5-atom Ir nucleus on a Mo(110) substrate (most stable configuration found, no reaction with the surface) was studied in RPBE (remark: the same calculation in r2SCAN+rVV10 missed its lab check), where its Eb = [n E_adatom/slab − E_cluster/slab − (n − 1) E_slab]/n equals 0.16 eV, its reaction energy for cluster(N) → cluster(N−1) + isolated adatom, all adsorbed equals 0.32 eV, its ΔE per atom relative to bulk metal equals -0.32 eV, its per-atom atomisation energy of the adsorbed cluster into gas-phase atoms, leaving the clean slab equals 6.85 eV and its energy required to break up into separate 3- and 2-atom clusters on the surface equals 0.63 eV.

gaseous CH3CHSCH2CH3 was studied in ωB97M-V//ωB97X-D3(BJ) (remark: not checked against measurements), where its adiabatic IE equals 6.29 eV.

the gas-phase reaction MoCl4(OH) → MoCl4 + OH was studied in r2SCAN-D4//PBE0-D3(BJ) (remark: not checked against measurements), where its bond dissociation energy at 298 K (as an enthalpy) equals 259.9 kJ mol⁻¹.

Within ωB97X-D3(BJ), gaseous RuOCl⁻ (quintet, anion of: chlorooxoruthenium) is found to have a Hirshfeld charge on Ru of 0.13 e, a Hirshfeld charge on O of -0.58 e, a Hirshfeld charge on Cl of -0.54 e, a Hirshfeld spin population on the Ru atom of 3.24, a Hirshfeld spin population on the O atom of 0.64 and a Hirshfeld spin population on the Cl atom of 0.12.

the reaction SiCl2OCH(CH2N(CH3)2)(CH3)* → SiClOCH(CH2N(CH3)2)(CH3)* + Cl* on Ni/Si-terminated NiSi(010) (axes b < a < c) was studied in RPBE//rev-vdW-DF2 (remark: the surface itself rearranges), where its forward activation barrier from the adsorbed reactant equals 0.47 eV.

Within r2SCAN + a Boltzmann size-effect model, orthorhombic Ti3B4 (Immm) (monocrystalline with (101) top facet, current flow along [010], zero surface specularity) (remark: not checked against measurements; its bulk resistivity comes from a calculation that missed its lab check) is found to have a film resistivity ρ at t = 5 nm, T = 295 K of 40.7 uOhm cm, a film resistivity ρ at t = 10 nm, T = 295 K of 29.4 uOhm cm and a film resistivity ρ at t = 20 nm, T = 295 K of 23.0 uOhm cm.

gaseous CHF2Br⁺ (doublet, cation of: bromodifluoromethane) was studied in ωB97X-D3(BJ), where its C–H interatomic distance equals 1.090 Å, its distance from the carbon centre to a ligand fluorine atom equals 1.272 Å, its C–Br interatomic distance equals 2.332 Å, its bond angle ∠(Br–C–F) equals 102 degrees, its bond angle ∠(Br–C–H) equals 97 degrees and its θ(F–C–F) equals 115 degrees.

Within CCSD(T)//ωB97X-D3(BJ), Rh(CO)⁻ formation from gaseous Rh(CO)(PH3) by electron-induced dipolar dissociation with loss of PH3⁺ (remark: not checked against measurements) is found to have a thermochemical threshold at 0 K of 9.81 eV.